Formula	Space group	Case	Functional	Electron work function [eV]
Sc5As2S	Pnma	(011) surface	r2SCAN meta-GGA	3.35
SnGe6	R-3	(3-1-24) surface	r²SCAN+rVV10	4.55
CaTbFeCoSi4	P21/m	(201)-oriented surface	r2SCAN meta-GGA	3.70
Na2Pd2Sb	Cmce	(010) surface	r²SCAN+rVV10	2.69
AlRe$_5$V$_3$W(1 0 2)	I4/mmm, no. 139	-	DFT-LDA	4.80
ScTe$_2$(0001)	P$\bar{3}$m1, no. 164	-	r²SCAN+D4	5.98
B$_2$LuRh$_2$(1 0 3)	I4/mmm, no. 139	-	r2SCAN meta-GGA	4.10
Cu$_2$NiZn$_2$(1 0 5)	I4/mmm, no. 139	no spin	r2SCAN meta-GGA	4.81
CoCu$_2$Ga$_7$(1 0 1)	P4/mnc, no. 128	no spin	r2SCAN meta-GGA	4.20
Sn$_2$Zr(3 1 1)	Fddd, no. 70	-	r2SCAN meta-GGA	4.16
Cs2Zr5N6	P-3	(0001) surface	r²SCAN+rVV10	2.10
AgAu$_2$(0001)	P$\bar{3}$m1, no. 164	-	r2SCAN meta-GGA	4.96
Al$_3$CoTi$_2$(11$\bar{2}$3)	R$\bar{3}$m, no. 166	-	r2SCAN meta-GGA	4.22
C1 Ga1 V3	Cmcm, no. 63	(130) surface	r2SCAN meta-GGA	4.71
Mo2GaB2	P4/mbm	(110) surface	r2SCAN meta-GGA	4.55
Cu$_5$KSi$_3$(0 0 1)	Cmcm, no. 63	-	r2SCAN meta-GGA	2.40